Computed values

We ran ωB97M-V//ωB97X-D3(BJ) on the gas-phase dissociative electron attachment e⁻ + aniline → Ph + NH2⁻ (remark: not checked against measurements) and found that its thermodynamic threshold (T = 0 K) is 3.81 eV.
We ran r2SCAN-D4//ωB97X-D3(BJ) on the gas-phase DEA reaction CF3CHO + e⁻ → CF3CO⁻ + H (parent molecule: trifluoroacetaldehyde) (remark: not checked against measurements) and found that its thermodynamic threshold (T = 0 K) is 2.39 eV.
We ran ωB97M-V//ωB97X-D3(BJ) on the loss of Cl⁻ from CrO2Cl on gas-phase electron attachment to leave neutral CrO2 (remark: not checked against measurements; the double hybrid and the other functionals disagree) and found that its thermodynamic threshold (T = 0 K) is -0.12 eV.
We ran CCSD(T)//ωB97X-D3(BJ) on the electron-induced heterolytic cleavage GeBr2I2 → GeBrI2⁺ + Br⁻ in the gas phase (remark: not checked against measurements) and found that its thermodynamic threshold (T = 0 K) is 7.40 eV.
When the gas-phase dissociative ionization e⁻ + ZnH(iPr) → ZnH⁺ + iPr + 2 e⁻ is calculated with B2GP-PLYP-D3(BJ)//ωB97X-D3(BJ) (remark: not checked against measurements), the thermodynamic threshold (T = 0 K) is 10.49 eV.
When the gas-phase dissociative ionization e⁻ + Ta(NtBu)(NMe2) → Ta(NtBu) + NMe2⁺ + 2 e⁻ is calculated with B2GP-PLYP-D3(BJ)//ωB97X-D3(BJ) (remark: not checked against measurements; a ground state's spin is unsure; the ion is taken intact, though it has a lower isomer), the thermodynamic threshold (T = 0 K) is 12.66 eV.
We ran B2GP-PLYP-D3(BJ)//ωB97X-D3(BJ) on the loss of Cl⁻ from WF4Cl on gas-phase electron attachment to leave neutral WF4 (remark: not checked against measurements) and found that its thermodynamic threshold (T = 0 K) is -0.25 eV.
When the gas-phase electron-impact dissociative ionization e + PO2H → PO2⁺ + H + 2e is calculated with ωB97M-V//ωB97X-D3(BJ) (remark: not checked against measurements), the thermodynamic threshold (T = 0 K) is 14.22 eV.